Formula, Symmetry, System, Functional, Remark, Result
β-gallium oxide, -, "Ga-site Pd, octahedral Ga site, charge +1, no free-carrier scattering, 1e20 defects/cm³", r2SCAN + T-matrix and Boltzmann transport, this method missed its lab check on dopants that give free carriers; the defect's scattering is probably a little low, mean defect-induced phonon scattering rate at 1.5 THz 0.66 ns⁻¹; mean defect-induced phonon scattering rate at 2 THz 2.5 ns⁻¹; mean defect-induced phonon scattering rate at 3 THz 9.4 ns⁻¹; mean defect-induced phonon scattering rate at 4 THz 29 ns⁻¹; mean defect-induced phonon scattering rate at 6 THz 39 ns⁻¹
indium gallium zinc oxide, R3m, "indium vacancies, ordered model, charge -3, no free-carrier scattering, 1e20 defects/cm³", HSE06 (partly with r2SCAN force constants) + T-matrix and Boltzmann transport, "the same calculation in r2SCAN missed its lab check on dopants that give free carriers; the defect's scattering is probably a little low; the real, disordered material conducts heat much less well; a lower structure may have been missed; this charge state may not be the stable one", mean defect-induced phonon scattering rate at 1.5 THz 12 ns⁻¹; mean defect-induced phonon scattering rate at 2 THz 30 ns⁻¹